crystal & space group & functional & result \\
\hline
Y3CuAl2 & P4/mmm & r²SCAN & density of states at the Fermi energy 0.57 per eV per atom \\
ordered ZrSb$_{0.25}$As$_{0.25}$P$_{0.5}$ & P$\bar{6}$m2 & r²SCAN & bulk modulus 128 GPa \\
HoMnO$_3$ & Pnma & r2SCAN+U & average manganese spin moment with its induced spin polarisation included 4 μ_B \\
MnCoPt$_3$ & Cmcm & r²SCAN & average Bader volume of Mn 9.6 Å^3; average Bader volume of Co 10.4 Å^3; average Bader volume of Pt 17.2 Å^3 \\
TlFeO3 & Pnma & r2SCAN+U & VB1–VB2 splitting in the spin channel of the VBM 0.00 eV \\
CaIrIn4 & Cmcm & r²SCAN & interband part of Im ε(ω) at a photon energy of 3 eV 11; interband part of Im ε(ω) at a photon energy of 5 eV 5.9 \\
Rb$_2$AuI & R$\bar{3}$m & r2SCAN+rVV10 & EFG tensor eigenvalue V$_{zz}$ for Rb 0.00 ×10²¹ V/m²; EFG tensor eigenvalue V$_{zz}$ for I 2.74 ×10²¹ V/m²; (V$_{xx}$ − V$_{yy}$)/V$_{zz}$ at the I site 0.00; magnitude of e²qQ/h at the I site 45.6 MHz; highest nuclear quadrupole resonance frequency of iodine 13.7 MHz \\
Co3RuAl4 & P4/mmm & r²SCAN & distance between the nearest cobalt and aluminum atoms 2.46 Å; distance between the nearest ruthenium and aluminum atoms 2.54 Å \\